Simulation summary

Within r2SCAN, AsAuSr (P-6m2) (biaxial ε$_∥$ = -2.4%, (0001) plane) is found to have a strain perpendicular to the (0001) plane of 1.501 %.

Sn3S3Se2Te (P3m1) (-1.6% biaxial strain in the (0001) plane) was studied in r2SCAN+D3(BJ), where its strain perpendicular to the (0001) plane equals 1.250 %.